Calculated properties

r2SCAN+rVV10 run on Mg2MnN2 (Immm), (1 0 3) slab finished: surface formation energy = 1.3 J/m²